Compound	Space group	System	Functional	Remark	Result
Nb3Te2	I4/mmm	sheet, 2 layers	LDA	-	density of states N(E) averaged over approximately EF ± 0.2 eV 0.498 states/eV per atom
Ti8In	I4/mmm	-	SG4	-	density of states N(E) averaged over approximately EF ± 0.2 eV 1.244 states/eV per atom
NiSn2(100)	Pnma	10.1 Å film	r²SCAN+rVV10	-	density of states N(E) averaged over approximately EF ± 0.2 eV 0.603 states/eV per atom
Y3Au4Ga2	C2/m	-	LDA	-	density of states N(E) averaged over approximately EF ± 0.2 eV 0.514 states/eV per atom
HfZr2Se2Te4	Cm	sheet, 1 layer	rVV10	-	density of states N(E) averaged over approximately EF ± 0.2 eV 0.252 states/eV per atom
AgCu4Al2	-	(100) film, about 8 Å thick (on the ordered crystal's own axes), with Ir for the outermost Ag	optB88-vdW	-	density of states N(E) averaged over approximately EF ± 0.2 eV 0.391 states/eV per atom
Sc3Ir2Ga4	-	(001) film, about 14 Å thick (on the ordered crystal's own axes), with Pb for the outermost Ga	r2SCAN	-	density of states N(E) averaged over approximately EF ± 0.2 eV 0.367 states/eV per atom
TiNiAl2	Cmcm	-	LDA	-	density of states N(E) averaged over approximately EF ± 0.2 eV 0.597 states/eV per atom
LaGa3(001)	C2/m	13.9 Å film	PBEsol	-	density of states N(E) averaged over approximately EF ± 0.2 eV 0.383 states/eV per atom
HfZr2TiTe8	P2/m	sheet, 1 layer	r²SCAN+D3(BJ)	doubtful	density of states N(E) averaged over approximately EF ± 0.2 eV 0.230 states/eV per atom
YScAu2Ga2	-	(11-20) film, about 9 Å thick, with Cu for the outermost Au	PBEsol	-	density of states N(E) averaged over approximately EF ± 0.2 eV 0.689 states/eV per atom
Sc5PSe4(100)	I4/m	4.3 Å film	HSE03	doubtful	density of states N(E) averaged over approximately EF ± 0.2 eV 0.455 states/eV per atom
marcasite-type PtBi2(001)	-	10.4 Å film	HISS+SOC	doubtful	density of states N(E) averaged over approximately EF ± 0.2 eV 0.442 states/eV per atom
ScFe4P2(001)	P42/mnm	3.5 Å film	HSE06	-	density of states N(E) averaged over approximately EF ± 0.2 eV 0.228 states/eV per atom; spin polarization P close to the Fermi level -73.16 %; largest local spin magnetic moment μ_spin 3.002 μB
AmOCl	P4/nmm	-	r2SCAN	doubtful	density of states N(E) averaged over approximately EF ± 0.2 eV 0.565 states/eV per atom; spin polarization P close to the Fermi level 100 %
Ta2MoMn	P4/mmm	(110) surface, 4.4 Å film	PBEsol+SOC	-	density of states N(E) averaged over approximately EF ± 0.2 eV 1.192 states/eV per atom; largest local spin magnetic moment μ_spin 2.357 μB; maximum absolute site-resolved orbital moment m_orb 0.025 μB
Y2PtTe	R3m	-	HSEsol	-	density of states N(E) averaged over approximately EF ± 0.2 eV 0.251 states/eV per atom; average band velocity magnitude at EF 4.252 10⁵ m/s
Zr4Ag(101)	I4/mmm	9.4 Å film	rev-vdW-DF2	-	density of states N(E) averaged over approximately EF ± 0.2 eV 1.268 states/eV per atom
CaRhAsF	P4/nmm	(101) surface, 10.8 Å film	HISS	-	density of states N(E) averaged over approximately EF ± 0.2 eV 0.106 states/eV per atom
V11Ru	Immm	(001) surface, 12.5 Å film	SOGGA	-	density of states N(E) averaged over approximately EF ± 0.2 eV 1.352 states/eV per atom
CeCoGeH	-	(100) film, about 10 Å thick, with Y for the outermost Ce	HSE06	-	density of states N(E) averaged over approximately EF ± 0.2 eV 0.215 states/eV per atom
Rh2CoAl	-	(11-20) film, about 8 Å thick, with Pt for the outermost Al	HSE12	-	density of states N(E) averaged over approximately EF ± 0.2 eV 0.287 states/eV per atom; spin polarization P close to the Fermi level -12.35 %; largest local spin magnetic moment μ_spin 2.282 μB
Mg3In2Ga	-	(010) film, about 14 Å thick ({110} on the underlying tetragonal axes), with Pb for the outermost Ga	TM	doubtful	density of states N(E) averaged over approximately EF ± 0.2 eV 0.459 states/eV per atom
Hf8Al(110)	I4/mmm	13.2 Å film	r2SCAN	-	density of states N(E) averaged over approximately EF ± 0.2 eV 1.509 states/eV per atom